yttrium oxide Y₃O [R3̄c] / r2SCAN / calculated density: 5.04 g/cm³
Y2Pd3CuSn4 [P-4m2] / r2SCAN / calculated density: 8.07 g/cm³
intermetallic Zr₆Ir₇Ga₁₆ [Fm3̄m] / r2SCAN / calculated density: 10.6 g/cm³
La2Pt3GaSi4 [P-4m2] / r2SCAN / calculated density: 9.43 g/cm³
BaMgTaN3 [Cmcm] / r2SCAN (remark: elastically unstable) / calculated density: 7.26 g/cm³
Sr6Sn2O [P21/c] / r2SCAN / calculated density: 4.38 g/cm³
zinc tungsten oxide ZnW₂O₆ [Cc] / r²SCAN+U / calculated density: 8.24 g/cm³
erbium copper antimonide ErCuSb₂ [P4/nmm] / r2SCAN / calculated density: 8.82 g/cm³
zinc tin fluoride Zn₃SnF₈ [Cm] / r2SCAN (remark: elastically unstable) / calculated density: 4.16 g/cm³
iridium tungsten oxide IrWO₆ [P2₁/c] / r2SCAN / calculated density: 7.66 g/cm³
C₁₄H₁₀Au₂CuN₆ [P2₁/c] / r²SCAN+rVV10 / calculated density: 2.97 g/cm³
magnesium titanium carbide MgTi₂C [R3̄m] / r2SCAN (remark: elastically unstable) / calculated density: 3.57 g/cm³